r2SCAN predicts that LiBaPd(001) [P4/nmm] has a γ_surf of 0.32 J m⁻².

r2SCAN predicts that YPd₂Bi [Fm3̄m] has a V/N of 20.5 Å^3/atom.

r2SCAN predicts that the hydrogen interstitial in LaAl₄ [I4/mmm] has a binding energy of a single interstitial H atom of -0.40 eV, a volume change on inserting one H atom of 3.0 Å^3 and a ΔM_tot of the cell on adding one H atom of 0.00 Bohr magnetons.

r2SCAN+rVV10 predicts that YPdAs(001) [P4/nmm] has a work function Φ of 2.66 eV.

PBE predicts that CaYGa2 [Pmmn] has a net magnetic moment μ of 0.00 μ_B/atom.

HSE06 predicts that KNa₃Th₂P₄ [P3̄m1] has a calculated band gap Eg of 1.75 eV.

PBEsol predicts that PrYCo₂I [P6̄m2] (remark: 4f moments left out; the magnetic order is undecided) has a net magnetic moment μ of 0.00 μ_B/atom.

r2SCAN gives Ir₃Ge₇ [Im3̄m] a density of 10.93 g/cc, a formation energy with respect to competing phases of 10 meV atom⁻¹, a crystal binding energy relative to isolated atoms of 5.08 eV atom⁻¹ and a DOS(EF) of 0.07 per eV per atom.